Simulation summary

* AgCu2VSe4 [P-42m, tetragonal]: r²SCAN shifted to the HSE06 gap ordinary index no at 589 nm (E ⊥ c) 3.68, index of refraction for c-polarized light (589 nm) 3.33
* C21H30AuF6Sb [R3, rhombohedral]: r²SCAN+rVV10 shifted to the HSE06 gap ordinary index no at 589 nm (E ⊥ c) 1.75, index of refraction for c-polarized light (589 nm) 1.64
* C14H10FNOS [P-1]: r²SCAN+rVV10 shifted to the HSE06 gap n (λ = 589 nm, E at 16° to b) 1.57, principal refractive index at 589 nm (29° from a) 2.02, refractive index (589 nm, 46° from c) 2.50
* rutile VO2 [P42/mnm]: r²SCAN+U shifted to the HSE06 gap ordinary index no at 589 nm (E ⊥ c) 3.44, index of refraction for c-polarized light (589 nm) 2.99 [observed: VO2 (rutile, P42/mnm): refractive index 1.332 (film, at 1500 nm, 338 K, metallic phase, CVD at 550 °C, 0.6 L/min O2, transmittance and reflectance fit); VO2 (tetragonal rutile-like, P42/mnm): refractive index 2 (film, at 633 nm, metallic phase, above 340 K transition)]
* Ba3HfS5 [I4/mcm, tetragonal]: r²SCAN+rVV10 shifted to the HSE06 gap ordinary index no at 589 nm (E ⊥ c) 2.42, index of refraction for c-polarized light (589 nm) 2.44
* FrNiGaF6 [Imma, orthorhombic]: r²SCAN+U shifted to the HSE06 gap refractive index along the a axis at 589 nm 1.55, refractive index at 589 nm for light polarized along b 1.53, index of refraction for c-polarized light (589 nm) 1.54
* CdBrCl [R3m, rhombohedral]: r²SCAN+rVV10 shifted to the HSE06 gap ordinary index no at 589 nm (E ⊥ c) 1.98, index of refraction for c-polarized light (589 nm) 1.94
* C11H20AuClN2 [C2/c, monoclinic]: r²SCAN+rVV10 shifted to the HSE06 gap refractive index (589 nm, 28° from c) 1.60, principal refractive index at 589 nm (45° from a) 1.73, refractive index at 589 nm for light polarized along b 1.78
* Li3Ir2H9 [P6_3/mmc, hexagonal]: r²SCAN shifted to the HSE06 gap ordinary index no at 589 nm (E ⊥ c) 2.17, index of refraction for c-polarized light (589 nm) 2.42
* K2Tl2HgBr6 [C2/m, monoclinic]: r²SCAN+rVV10 shifted to the HSE06 gap principal refractive index at 589 nm (27° from a) 2.00, refractive index at 589 nm for light polarized along b 2.12, refractive index (589 nm, 47° from c) 2.16
* RbTlO2 [R-3m, rhombohedral]: r²SCAN shifted to the HSE06 gap ordinary index no at 589 nm (E ⊥ c) 2.31, index of refraction for c-polarized light (589 nm) 2.17
* PuBr4 [C2/m, monoclinic]: r²SCAN+rVV10 shifted to the HSE06 gap principal refractive index at 589 nm (42° from a) 2.33, refractive index (589 nm, 33° from c) 2.72, refractive index at 589 nm for light polarized along b 2.70
* KSbSeS [P-1]: r²SCAN+rVV10 shifted to the HSE06 gap n (λ = 589 nm, E at 18° to b) 2.37, principal refractive index at 589 nm (32° from a) 2.99, refractive index (589 nm, 10° from c) 3.42
* K2SrCeO4 [P2/m]: r²SCAN shifted to the HSE06 gap refractive index (589 nm, 40° from c) 1.78, refractive index at 589 nm for light polarized along b 1.87, principal refractive index at 589 nm (21° from a) 1.94
* C15H18NOP [P21]: r²SCAN+rVV10 shifted to the HSE06 gap index of refraction for 589 nm light polarized perpendicular to the bc-plane 1.79, refractive index at 589 nm for light polarized along b 1.79, index of refraction for c-polarized light (589 nm) 1.90
* RaPaO3 [Pnma, orthorhombic]: r²SCAN shifted to the HSE06 gap refractive index along the a axis at 589 nm 2.20, refractive index at 589 nm for light polarized along b 2.18, index of refraction for c-polarized light (589 nm) 2.19
* MoCl5 [P-1, triclinic]: r²SCAN+U+rVV10 shifted to the HSE06 gap principal refractive index at 589 nm (63° from a) 2.36, principal refractive index at 589 nm (42° from a) 2.56, n (λ = 589 nm, E at 28° to b) 3.17
* K2CeBiS4 [P2/m, monoclinic]: r²SCAN+rVV10 shifted to the HSE06 gap index of refraction at 589 nm for light polarized perpendicular to the ab-plane 2.17, refractive index along the a axis at 589 nm 2.33, refractive index at 589 nm for light polarized along b 2.36
* CaPb2TeO6 [P2_1/c, monoclinic]: r²SCAN shifted to the HSE06 gap + SOC refractive index at 589 nm for light polarized along b 2.24, refractive index (589 nm, 21° from c) 2.26, principal refractive index at 589 nm (14° from a) 2.30
* NaBa3TaO6 [R-3c, rhombohedral]: r²SCAN shifted to the HSE06 gap ordinary index no at 589 nm (E ⊥ c) 1.98, index of refraction for c-polarized light (589 nm) 1.97
* NaTiVF6 [C2/c, monoclinic]: r²SCAN+U shifted to the HSE06 gap refractive index (589 nm, 5° from c) 1.47, refractive index at 589 nm for light polarized along b 1.52, refractive index at 589 nm nearly normal to the bc plane 1.52
* NaSrAsO4 [Pnma, orthorhombic]: r²SCAN shifted to the HSE06 gap refractive index along the a axis at 589 nm 1.64, refractive index at 589 nm for light polarized along b 1.62, index of refraction for c-polarized light (589 nm) 1.65
* PdBr2 [C2/c]: r²SCAN+rVV10 shifted to the HSE06 gap refractive index at 589 nm for light polarized along b 2.10, index of refraction for c-polarized light (589 nm) 2.93, index of refraction for 589 nm light polarized perpendicular to the bc-plane 3.00
* Lu2GeBr2 [R-3m, rhombohedral]: r²SCAN+rVV10 shifted to the HSE06 gap ordinary index no at 589 nm (E ⊥ c) 2.50, index of refraction for c-polarized light (589 nm) 3.09
* TlV3O6(SeO3)2 [P6_3, hexagonal]: r²SCAN+rVV10 shifted to the HSE06 gap ordinary index no at 589 nm (E ⊥ c) 2.40, index of refraction for c-polarized light (589 nm) 2.10
* TlC6OF5 [P-1, triclinic]: r²SCAN+rVV10 shifted to the HSE06 gap principal refractive index at 589 nm (46° from a) 1.60, principal refractive index at 589 nm (47° from a) 1.92, n (λ = 589 nm, E at 30° to b) 1.99
* Ca5PbBr12 [C2/m, monoclinic]: r²SCAN+rVV10 shifted to the HSE06 gap index of refraction at 589 nm for light polarized perpendicular to the ab-plane 1.87, refractive index at 589 nm for light polarized along b 1.92, refractive index along the a axis at 589 nm 1.92
* CaPdF4 [I-4m2, tetragonal]: r²SCAN shifted to the HSE06 gap ordinary index no at 589 nm (E ⊥ c) 1.69, index of refraction for c-polarized light (589 nm) 1.55
* Ga2AlAsSe3 [Cm, monoclinic]: r²SCAN+rVV10 shifted to the HSE06 gap refractive index at 589 nm for light polarized along b 2.86, principal refractive index at 589 nm (27° from a) 2.91, refractive index (589 nm, 36° from c) 2.94
* Ag2ClF [Cmce]: r²SCAN shifted to the HSE06 gap refractive index along the a axis at 589 nm 2.03, refractive index at 589 nm for light polarized along b 2.01, index of refraction for c-polarized light (589 nm) 2.03
* Ta2Se3S6 [P-1, triclinic]: r²SCAN+rVV10 shifted to the HSE06 gap n (λ = 589 nm, E at 19° to b) 3.12, refractive index (589 nm, 34° from c) 3.87, principal refractive index at 589 nm (30° from a) 4.29
* CaZrTeO6 [P-31c, trigonal]: r²SCAN shifted to the HSE06 gap ordinary index no at 589 nm (E ⊥ c) 1.93, index of refraction for c-polarized light (589 nm) 1.81